First-principles data

1. monoclinic Al₇InN₈ (Cm, No. 8), Mn replacing In, ordered alloy: r²SCAN local moment on the Mn atom (charge 0, in its PAW sphere) 3.58 μB, local moment on the Mn atom (charge -1, in its PAW sphere) 4.25 μB